Computed values

We ran harmonic transition-state theory on RPBE//rev-vdW-DF2 on the reaction Ru(PhEt)(chd)* → Ru(cyclo[CH2CHCHCHCHCH])(PhEt)* + H* on Ru(0001) precovered with 7.5 NH per nm² (1.59 nm² cell, PhEt: ethylbenzene, chd: 1,3-cyclohexadiene) (remark: may be too fast, as any rise to the separated fragments isn't counted; the reactant is unbound in this method, so this means little) and found that its log₁₀ of the forward rate constant k$_{f}$ (s⁻¹) at 200 °C is -0.6, its log₁₀ of the forward rate constant k$_{f}$ (s⁻¹) at 300 °C is 1.7 and its log₁₀ of the forward rate constant k$_{f}$ (s⁻¹) at 400 °C is 3.4. When O on P's site in zinc-blende InP [F-43m] (charge 0, spin 1/2, about Td symmetry, nucleus: O with 4 In at 2.30 to 2.32 Å, part of the defect and with the most spin) is calculated with HSE06 hybrid DFT, the isotropic part of the ¹⁷O hyperfine tensor is -355 MHz, the ¹⁷O dipolar hyperfine coupling T (A∥ = a$_{iso}$ + 2T) is 0.00 MHz, the nuclear quadrupole coupling constant of ¹⁷O is 0.00 MHz, the N↑ − N↓ in the atom's Voronoi cell is 0.094 electrons, the N$_{s}$↑ − N$_{s}$↓ in the atom's PAW sphere is 0.037 electrons and the l = 1 component of the spin population in the atom's PAW sphere is -0.033 electrons. When an O atom (bonded to 2 In and 1 Zn; 3.14 Å from the defect) at an O vacancy holding one H (charge +1; as H on metal; the missing O was bonded to 2 Ga and 1 Zn; nearest metals Zn at 2.0 Å, Ga at 2.5 Å, Ga at 3.3 Å, In at 3.6 Å and In at 3.7 Å) in amorphous InGaZnO4 of low density (4.75 g/cm³) is calculated with LAK on r2SCAN geometries (remark: such values missed their lab check; a learned potential made the glass; includes a lasting rearrangement of the glass), the ¹⁷O NMR quadrupolar coupling parameter C_Q is 5.48 MHz. We ran r2SCAN+rVV10 on the band of the Mo-F stretch of F bonded to Mo (mixed with the bend of OH bonded to two Al; the lower in wavenumber of 2 such; one mode per cell) at the reacting site after the step O-H* + MoF6 → O-MoF5* + HF on hydroxylated α-Al$_{2}$O$_{3}$(0001) (15.3 bridging OH/nm²) (cell covering 1.4 square nanometres) (remark: such values missed their lab check in r2SCAN+rVV10; the product may have lower forms; less sure, as it couples to atoms that were held) and found that its harm. freq. is 575 1/cm. When a lithium interstitial in carbon (C) [Fd-3m, No. 227] (most stable configuration on the diffusion path) is calculated with r2SCAN meta-GGA (remark: this method missed its lab check), the trace of the relaxation volume tensor for q = +1, E$_{F}$ at the VBM is 5.6 Å^3 and the ΔV$_{rel}$ (q = +1, E$_{F}$ = E$_{C}$) is 6.4 Å^3. We ran PBEsol on rescaled r2SCAN geometries on a freestanding 1.72 nm thick membrane with (100) surface orientation, made of tantalum arsenide (TaAs) [I4$_{1}$md, No. 109] (10 monolayers) (remark: this method missed its lab check on elements' work functions) and found that its Φ is 4.75 eV. We ran HISS on an aluminum dopant on a silicon site in beta-silicon nitride [P6$_{3}$/m, No. 176] (spin-polarized, total moment 1 μB at charge state 0 and 0 μB at charge state -1) (remark: this method missed its lab check) and found that its ε(0/-1) − E$_{v}$ is 1.02 eV and its E$_{c}$ − ε(0/-1) is 5.61 eV. We ran DFT-LDA on perovskite calcium hafnate (remark: this method missed its lab check) and found that its calculated VBM–CBM gap is 4.42 eV.